Computed values

ordered Hf0.75Zr0.25N [I4/mmm], neutral V_N (next to 4 Hf and 2 Zr), 32 atoms/cell | GGA-PBE | mean outward relaxation of the nearest neighbours around the defect: 0.016 Å | largest displacement magnitude among host-lattice atoms: 0.042 Å